- I-modified Cu(111) (4.6 I nm⁻² added to the bare surface), recoil ejection of I from the surface, individual trajectory of iodine recoiling perpendicularly outward from the very top of the slab, initial kinetic energy 3.092 eV, 3 I–Cu bonds to the surface, 0 K, 0.66 nm² cell: r²SCAN molecular dynamics greatest force pulling the I back 1.51 eV/Å, rise of the I at the greatest force 0.70 Å, angle of its flight from the normal (as the I comes clear) 1 degrees, kinetic energy of its lateral motion (as the I comes clear) 0.00 eV, kinetic energy of the slab (as the I comes clear) 0.18 eV, largest displacement in the slab (as the I comes clear) 0.16 Å
- I-modified (100) Si (2×1 reconstruction, starting termination of one H per dimer atom, 1.7 I-for-H substitutions per nm²), recoil ejection of I from the surface, outermost I atom with 1 I-Si bond to the surface, 4.348 eV recoil along the outward surface normal, 1.18 nm² cell, 0 K, single trajectory: r²SCAN molecular dynamics greatest force pulling the I back 1.96 eV/Å, rise of the I at the greatest force 0.91 Å, angle of its flight from the normal (as the I comes clear) 21 degrees, kinetic energy of its lateral motion (as the I comes clear) 0.09 eV, kinetic energy of the slab (as the I comes clear) 0.47 eV, largest displacement in the slab (as the I comes clear) 0.29 Å